According to LAK on r2SCAN geometries, an In atom (bonded to 5 O; 3.00 Å from the defect) at an O vacancy (charge +2; the missing O was bonded to 3 In and 1 Zn; nearest metals Zn at 2.2 Å, In at 2.4 Å, In at 2.5 Å, In at 2.6 Å and In at 3.0 Å) in In-Ga-Zn oxide (amorphous, 5:1:3 metal atomic ratio) (remark: such values missed their lab check, which had only other elements; a learned potential made the glass) has a ¹¹⁵In C_Q of 253 MHz. According to DD-RSH-CAM, an As_Cd center in ordered Mg0.75Cd0.25Te in P-43m, #215 (an ordered alloy) has a d_min(As–Te), q = +1 of 2.75 angstrom, an off-centre displacement of the As atom at charge +1 of 0.01 angstrom, a d_min(As–Te), q = 0 of 2.77 angstrom, an off-centre displacement of the As atom at charge 0 of 0.65 angstrom, a d_min(As–Te), q = -1 of 2.79 angstrom and an off-centre displacement of the As atom at charge -1 of 1.14 angstrom. At the LAK on r2SCAN geometries level, an O atom (bonded to 1 In, 2 Ga and 1 Zn; 3.74 Å from the defect) at interstitial H (charge +1; as a hydroxyl; nearest metals Ga at 2.5 Å, In at 2.6 Å, In at 2.6 Å, In at 2.8 Å and Zn at 3.2 Å) in In-Ga-Zn oxide (amorphous, 2:3:1 metal atomic ratio) (remark: such values missed their lab check; a learned potential made the glass; includes a lasting rearrangement of the glass) shows a nuclear quadrupole coupling constant C_Q of ¹⁷O of -1.35 MHz. At the PBEsol ΔSCF on r2SCAN+rVV10 geometries level, a surface Ta atom (bonded to H and 3 N, and to C of the adsorbate; level with the adsorbate-free surface's top heavy atom) beside reacted HCOOH (split into CH2O (on Ta) and O (on Ta)) on bare θ-TaN(0001), ending in Ta (coverage 1.12 per nm²) (remark: its lab check passed, but had no case like this; the surface is metastable, as it has a lower form; its calibration, in a metal, may not carry over; other products may be lower) shows a Ta 4f7/2 binding energy (referenced to the Fermi level, calibrated to one measured line) of 22.72 eV. According to r2SCAN+rVV10, the band of the rock of CH3 bonded to C (mixed with the wag of CH2 bonded to C and Zn; the 2nd highest in wavenumber of 4 such; one mode per cell) at the reacting site after the step ZnEt2 → ZnEt* + Et* on bare Ru(0001) surface (1.0 nm² cell) (remark: not checked against measurements; the product may have lower forms) has a per-cell infrared absorption intensity for light polarized normal to the surface of 38 km/mol. At the HISS level, an O_i center in hexagonal La2O3 (net spin 0 μB at charge 0 and 1 μB at charge -1, in a metastable form at charge -1) (remark: one charge is never the lowest (negative U); the host also self-traps holes; such values missed their lab check) shows a vertical emission energy for radiative hole capture at charge state -1 of 4.55 eV. At the r2SCAN-D4//ωB97X-D3(BJ) level, the entrance-channel complex of the gas-phase AlH2Cl + BH3 → AlH3 + BH2Cl exchange reaction (singlet) (remark: not checked against measurements) shows an enthalpy relative to the separated reactants at 298 K of -177.3 kJ/mol. According to LAK on r2SCAN geometries, an In atom (bonded to 6 O; 3.94 Å from the defect) at interstitial H (charge -1; as a hydroxyl; nearest metals Ga at 2.4 Å, Ga at 2.4 Å, In at 3.0 Å, In at 3.0 Å and Zn at 3.3 Å) in In-Ga-Zn oxide (amorphous, 3:1:1 metal atomic ratio) (remark: such values missed their lab check, which had only other elements; a learned potential made the glass; metals trap two of the electrons, and in HSE06 such forms are almost never as stable as charge +1; includes a lasting rearrangement of the glass) has a ¹¹⁵In C_Q of 199 MHz. At the optB88-vdW//rev-vdW-DF2 level, SiCl4* → SiCl3* + Cl* on Ni/Si-terminated NiSi(111) with 1.9 (EtCp) per nm² already adsorbed (1.54 nm² cell) (remark: the same calculation in rev-vdW-DF2 missed its lab check on clean surfaces' barriers) shows an energy barrier for the surface reaction from the adsorbed initial state of 0.54 eV and an E_TS − E(gas-phase reactant) of -0.08 eV. At the rev-vdW-DF2 level, the fragmentation of surface-bound Ta(CH3)3Cl2 into Ta(CH3)2Cl2 and CH3 adsorbates on Al-terminated Al3Ta(110) after preadsorption of 17.2 × 10¹⁴ H atoms/cm² (1.4 nm² cell) (remark: this method missed its lab check on clean surfaces' barriers; the surface itself rearranges; the layer rearranges into a higher form than its reference, and a lower one may exist; the search may have missed a lower arrangement of the layer; may include a further rebuilding of the surface; any barrier to entering the layer is left out; only an estimate, as no saddle converged; DFT didn't follow the whole path) shows an E_TS − E(gas-phase reactant) of 0.29 eV. According to DFT-r2SCAN, an Y_Ge-V_O pair in hexagonal GeO2 (charge +1) (remark: such values missed their lab check) has an initial-state O 1s core-level binding energy shift relative to the pristine crystal for an atom 3.3 Å from the defect center of 0.78 eV, an initial-state Ge 2p core-level binding energy shift relative to the pristine crystal for an atom 3.5 Å from the defect center of 0.58 eV, an initial-state O 1s BE shift vs. pristine bulk (one atom at 3.7 Å from the defect center, lower-valued of 2 distinct environments there) of -0.92 eV, an initial-state ΔE_B(O 1s) w.r.t. perfect crystal (one atom at r = 3.7 Å from defect center, higher-valued of 2 site types at this r) of 0.91 eV, an initial-state Ge 2p core-level binding energy shift relative to the pristine crystal for an atom 3.7 Å from the defect center of 0.81 eV and an initial-state O 1s core-level binding energy shift relative to the pristine crystal for an atom 3.8 Å from the defect center of -0.89 eV. According to DFT-r2SCAN, an O atom (bonded to 4 In; 3.44 Å from the defect) at an O vacancy holding one H (charge +1; as H on metal; the missing O was bonded to 3 In; nearest metals In at 2.2 Å, In at 2.5 Å, In at 2.6 Å, In at 2.8 Å and Ga at 3.0 Å) in indium gallium oxide (amorphous, 3 In per 1 Ga) (remark: such values missed their lab check; a learned potential made the glass) has a nuclear quadrupole coupling constant C_Q of ¹⁷O of -1.40 MHz and an asymmetry parameter η of the electric field gradient tensor of 0.64. At the DFT-r2SCAN level, a S_P-H_i pair in 3C-GaP (in its lowest form at each charge) (remark: not checked against measurements) shows an algebraically smallest eigenvalue of P_ij, the elastic dipole tensor, in the 0 charge state (positive if the crystal expands) of 2.7 eV, an intermediate eigenvalue of the elastic dipole tensor in charge state 0 (positive for lattice expansion) of 2.7 eV and a largest principal value of the elastic dipole tensor in charge state 0 (positive for lattice expansion) of 5.1 eV. According to HSE06 on r2SCAN geometries, an O atom (bonded to 2 Ga and 1 Zn; 2.88 Å from the defect) at interstitial H (charge -1; as a hydroxyl; nearest metals Ga at 2.3 Å, Zn at 2.5 Å, Zn at 3.0 Å, In at 3.2 Å and Zn at 3.4 Å) in In-Ga-Zn oxide (amorphous, 1:3:2 metal atomic ratio) (remark: such values missed their lab check; a learned potential made the glass; metals trap two of the electrons, and in HSE06 such forms are almost never as stable as charge +1) has a nuclear quadrupole coupling constant C_Q of ¹⁷O of 5.15 MHz. According to RPBE on rescaled r2SCAN geometries, (10-10) cleavage of Re in P63/mmc, #194 (cut between atomic planes 1.59 Å apart) (remark: not checked against measurements; in r2SCAN the structure is unstable, or nearly so, even before it's strained) has a Griffith work of fracture after relaxation in a 1×1 in-plane cell (both fracture surfaces together) of 5.48 J m⁻², a rigid W_sep (both faces together, unrelaxed) of 5.73 J m⁻² and an ideal cleavage strength (rigid separation, estimated at the opening where the r2SCAN stress peaks) of 38.5 GPa. According to HISS, a F_O-H_i pair in ordered Hf0.5Zr0.5O2 in Pc, #7 (on the O site with 1 Hf + 2 Zr neighbours at a mean 2.11 Å, net spin 0 μB at charge 0 and 1 μB at charge -1) (remark: one charge is never the lowest (negative U); the host also self-traps holes; such values missed their lab check) has a spectral width of the emission at T = 0 K (h⁺ capture, initial q = -1) of 0.47 eV.